Simulation summary

TiNi3-type ThPd₃ (P6₃/mmc), neutral palladium vacancy defect (site 1 of 2), 32-atom host supercell, Pd-rich regime by DFT-PBEsol => E_f 2.0 eV
rutile hafnium dioxide(001) surface (P4₂/mnm), film 8.1 angstroms in thickness by DFT-PBE => EA 2.1 eV; vs experimental value: HfO2 (phase not stated): electron affinity 2.5 eV
ordered Sb₂Se₁.₅S₁.₅ (P2/m), 2D form, 1-layer by optB88-vdW => EA 5.2 eV
GaAlO₃, mercury substitutional on gallium in a sheet, 1 of 7 replaced by DFT-PBEsol (remark: doubtful) => work function 8.3 eV
silicon dioxide, thin film exposing the (0001) face, roughly 9 Å in thickness, outermost O sites occupied by S by PBE0@PBE => ionization energy 8.4 eV
lead diiodide (Cmce), 2D form, 1-layer by rev-vdW-DF2 => average nearest-neighbor distance ⟨d_NN⟩ 3.249 Å, vertical height h between the lowest and highest atoms 3.810 Å, length of lattice vector a 4.559 Å
Ge2Si3 (C2/m), Mg substituting for Si (site 2 of 3), 1 in 18 by MACE-MPA-0 (machine-learned potential) => substitution energy E_sub 1.2 eV
VReSi₄, thin film exposing the (100) face, ~8 Å thick ({001} of the parent tetragonal lattice), outermost Si replaced by Ga by vdW-DF-cx => D(E) averaged from about 0.2 eV below to about 0.2 eV above E_F 0.748 states/eV per atom
CdGa₂GeN₄ (I4̄), (001) biaxial strain, ε_∥ = +1.5% by DFT-PBEsol => length of lattice vector a 4.660 Å, lattice constant c 9.077 Å
GaAl₂InO₆ (Pm) by MACE-MPA-0 (machine-learned potential) => E_f -2.4 eV/atom
silver cobaltite(112̄0) surface (R3̄m), film 8.5 angstroms in thickness by r²SCAN0 (remark: doubtful: the step to a band edge, which was taken from another method's bands, may not hold here) => computed energy gap 3.2 eV
Sn2SSe (Pmn21), (100) surface, 6.2 Å film by RPBE => computed energy gap 0.7 eV
Al₄Hf₂C₅ (R3̄m) by r²SCAN+SOC => D(E) averaged from about 0.4 eV below to about 0.4 eV above E_F 0.132 states/eV per atom
NbW(100) surface (Cmmm), film 9.6 angstroms in thickness by PET-MAD-S 1.6 (machine-learned potential) => surface formation energy 3.3 J/m2
zincblende zinc(II) sulfide(110) surface (F4̄3m), film 9.5 angstroms in thickness by DFT-PBEsol => surface formation energy 0.5 J/m2
LuScSi₂O₇ (C2), cadmium substitutional on scandium, 1 of 4 replaced by DFT-PBEsol (remark: doubtful: a missing or small moment may come from starting with too little spin, or none) => total magnetization of the cell 0.000 Bohr magnetons, largest single-site spin moment (m_max) 0.000 Bohr magnetons